Calculated properties

benitoite-type ZrBaSi3O9; r2SCAN + SOC; valence-band spin-splitting energy: 4 meV; spin-splitting energy ΔE (CB): 0.00 meV
Ti2Pd4Cu3 (C2/m); DFT (r2SCAN); bare plasma frequency ω_pl: 3.34 eV; √⟨v_F²⟩: 3.23 ×10⁵ m/s; ρ_0λ product: 15.2 ×10⁻¹⁶ Ω m²; minimum plasma frequency: 2.80 eV; largest principal plasma frequency: 3.64 eV; ρ × λ (best axis): 12.6 ×10⁻¹⁶ Ω m²
IrMnTiSi (F-43m, cubic); DFT (r2SCAN); shortest Mn–Si bond length: 2.55 Å; shortest Ti–Ir bond length: 2.55 Å; shortest Ti–Mn bond length: 2.55 Å
Np2AcCs3O9 (P-3m1, trigonal); DFT (r2SCAN); m_e* in the ab plane: 5.0 mₑ; electron effective mass m_e* along the c direction: 49 mₑ
Ti8CaSr7O24 (Pm-3m, cubic); DFT (r2SCAN); theoretical density: 4.97 g/cc
Cr2Tl3NaO8 (P-3m1, trigonal); DFT (r2SCAN); E_hull: 0.0 meV atom⁻¹; cohesive energy (E_coh): 4.33 eV atom⁻¹; theoretical density: 6.30 g/cc; DFT+SOC formation energy: -1.642 eV atom⁻¹
ScMgCa2S4 (P2/m, monoclinic); DFT (r2SCAN); bare plasma frequency ω_pl: 3.21 eV; √⟨v_F²⟩: 5.24 ×10⁵ m/s; ρ_0λ product: 25.7 ×10⁻¹⁶ Ω m²; minimum plasma frequency: 2.90 eV; largest principal plasma frequency: 3.61 eV; ρ × λ (best axis): 21.7 ×10⁻¹⁶ Ω m²
KPu2Br8 (P-1); r2SCAN+U; shortest Pu–Br bond length: 2.73 Å; shortest K–Br bond length: 3.27 Å
YLuO3 (Pnma, orthorhombic); DFT (r2SCAN); occupation n_5d per Lu atom: 1.2; occupied Lu 5d band center relative to the valence band maximum: -2.71 eV; occupation n_4f per Lu atom: 14; occupied Lu 4f band center relative to the valence band maximum: -1.44 eV; occupation n_4d per Y atom: 1.2; occupied Y 4d band center relative to the valence band maximum: -2.53 eV
FeKAs2O7 (P-1, triclinic); r2SCAN+U; magnetic moment per atom: 0.00 Bohr magnetons per atom
BeSrAsF (P4/nmm, tetragonal); DFT (r2SCAN); m_e* in the ab plane: 0.35 mₑ; electron effective mass m_e* along the c direction: 2.3 mₑ
AlNi2Sc (P63/mmc, hexagonal); DFT (r2SCAN); magnitude of C_Q(Ni): 8.85 MHz; maximum nickel nuclear quadrupole resonance (NQR) frequency: 4.42 MHz; Al-site V_zz: -2.41 ×10²¹ V/m²; asymmetry parameter of the electric field gradient at Al: 0.00; magnitude of C_Q(Al): 8.53 MHz; maximum aluminum nuclear quadrupole resonance (NQR) frequency: 2.56 MHz